Computed values

Task: estimate the r2SCAN result for Sr₂Mg₁₅Zn₂ intermetallic in R-3m, No. 166.
Answer: resistivity times mean free path along worst axis 23.4 ×10⁻¹⁶ Ω m²